DFT results

Ag(100)|MgO|NiO|NiO at −1.5% strain
functional: r2SCAN
work function: 3.55 eV
ordering energy: 121 meV
film's stress: -1.99 N/m
work of separation: 0.585 J/m²